Calculated properties

Co substituted for Si at the coincidence heterointerface between (110)-oriented tetragonal MoSi2 and (0001)-oriented β-Si3N4, A = 0.53 nm² per solute, coincidence lattice of 3:1 surface meshes, azimuthal rotation 29.9°, Si3N4 strained by 3.1% and 2.8%; DFT-r2SCAN (remark: not checked against measurements; an idealized interface, with no sites tried inside the Si3N4; the fracture surfaces are metastable); E_seg,FS (substitutional site in bulk MoSi2, solute on the MoSi2 fracture surface, negative if favourable) -1.50 eV